DFT results

[MS-B86bl] B1 CdTe, +0.75% equibiaxial strain in (110): calculated band gap = 0.00 eV [experiment: unstrained CdTe (F-43m): band gap = 1.56 eV (bulk)]